Calculated properties

With PBEsol, we obtain for triclinic MgGa (P1̄, No. 2) an electronic DOS in a window of about ±0.4 eV centered on the Fermi energy of 0.322 states/eV per atom.
With mBEEF, we obtain for the (100) surface of YMnFeSi2 (I-4m2) (3.8 Å film) a total magnetic moment per atom of 1.10 μB/atom.
With LDA, we obtain for hexagonal Fe₆BSiGe (P6̄, No. 174) a total magnetic moment per atom of 1.35 μB/atom.
With HISS, we obtain for a (0 1 0)-oriented monoclinic Mg₂CdZnSe₄ surface (Cm, No. 8) (6.3 Å thick) a computed min. direct gap of 3.631 eV.
Calculations on monoclinic Nb₆C₅ with r2SCAN yield an electronic DOS in a window of about ±0.4 eV centered on the Fermi energy of 0.339 states/eV per atom.
With PBEsol, we obtain for a (1 1 0)-oriented tetragonal CoPt₂Cu surface (P4/mmm, No. 123) (3.8 Å thick) a total magnetic moment per atom of 0.71 μB/atom.
Calculations on a (1 1 0)-oriented tetragonal Y₅Ag surface (P4/mmm, No. 123) (10.0 Å thick) with PBEsol yield a work function φ of 2.94 eV.
Calculations on cubic Zr₃ScCo₈Al₄ (Pm3̄m, No. 221) with r2SCAN yield a mass density of 6.763 g/cm³, an avg. NN distance r_NN of 2.558 Å, a unit-cell parameter a of 6.041 Å, a mean nearest-neighbour (NN) distance of zirconium for a coordination number of 8 of 2.657 Å and a mean nearest-neighbour (NN) distance of scandium for a coordination number of 8 of 2.733 Å.
With HSE06, we obtain for neutral Zr on the Bi site (Zr_Bi) in hexagonal Zr₁₀In₃Bi₃ (P6̄2m, No. 189) (vs. pure elements, 32 atoms/cell) (remark: doubtful: it includes the strain energy of another functional's geometry) an energy of formation of 1.97 eV.
With PBEsol, we obtain for rhombohedral PtCoO₂ (R3̄m, No. 166) an electronic DOS in a window of about ±0.4 eV centered on the Fermi energy of 0.250 states/eV per atom.
Calculations on MgCo2Sn (P4/mmm) with PBEsol+SOC yield an electronic DOS in a window of about ±0.4 eV centered on the Fermi energy of 0.703 states/eV per atom.
With HLE17, we obtain for a (11-20) film of Pt₂Al₃ (thickness ~8 Å, Ge replacing the outermost Al atoms) a work function φ of 5.42 eV.
With r2SCAN, we obtain for a (0 1 0)-oriented monoclinic lutetium pyrosilicate surface (P2₁/c, No. 14) (15.9 Å thick) an ionization energy of 7.01 eV.
With HSE06, we obtain for a (101) film of Nb₅Al₃ (thickness ~11 Å, Zr replacing the outermost Nb atoms) a work function φ of 3.80 eV.
With PBEsol, we obtain for a neutral vacancy on the Fe sublattice (V_Fe) in tetragonal BaFeSi₃ (I4mm, No. 107) (vs. pure elements, 25 atoms/cell) an energy of formation of 0.20 eV.
With HSE06, we obtain for Ga substituting for Ni (11-fold site) in Ni2Ge (P63/mmc) (1 in 24) an electronic DOS in a window of about ±0.4 eV centered on the Fermi energy of 0.362 states/eV per atom.
With r2SCAN, we obtain for orthorhombic La₂CuAuIn₆ (Amm2, No. 38) an electronic DOS in a window of about ±0.4 eV centered on the Fermi energy of 0.327 states/eV per atom, a Hill shear modulus of 28.37 GPa, an aggregate Young's modulus Y (VRH) of 75.08 GPa, a maximum phonon frequency at Γ (simulation cell) of 220.0 cm^-1, an excess enthalpy over a mechanical mixture of I4mm LaCuIn₃ and I4mm LaAuIn₃ of 1.711 meV atom⁻¹ and an isotropic Poisson ratio (VRH) of 0.324.
With PBEsol, we obtain for a (101̄0)-oriented hexagonal cobalt monoxide surface (P6₃mc, No. 186) (7.0 Å thick) (remark: not the ground state) a surface energy σ of 0.45 J/m2.
Calculations on Bi at the Sn position (Bi_Sn) in tetragonal Au₃SnSb₂ (I4/mmm, No. 139) (site fraction 1/5) with r2SCAN yield a substitution energy E_sub of 0.21 eV.
Calculations on W at the Si position (W_Si) in hexagonal barium disilicide (P6/mmm, No. 191) (site fraction 1/24) with HSE06 (remark: doubtful: it includes the strain energy of another functional's geometry) yield a substitution energy E_sub of 1.68 eV.
Calculations on a (1 0 0)-oriented tetragonal Sc₂CoAl₄Ge₂ surface (I4/mmm, No. 139) (8.0 Å thick) with MS-B86bl yield a work function φ of 4.07 eV.
With PBEsol, we obtain for a neutral vacancy on the Al sublattice (V_Al) in trigonal Al₂WO₆ (P3̄1m, No. 162) (simulation box of 27 atoms) a total magnetic moment per cell of 2.969 μ_B and a maximum local spin moment of 0.179 μ_B.
With HISS+SOC, we obtain for orthorhombic Pt₄AlGa (Pmc2₁, No. 26) an electronic DOS in a window of about ±0.4 eV centered on the Fermi energy of 0.301 states/eV per atom.
Calculations on Ti substituting for In (site 1 of 3) in ScIn3S6 (R3) (1 in 12) with r2SCAN yield a unit-cell parameter a of 6.553 Å, a unit-cell edge length c of 17.62 Å, a ⟨d_NN⟩ (dopant site, 6-fold coordination) of 2.515 Å and a change in cell volume per atom of -0.929 %.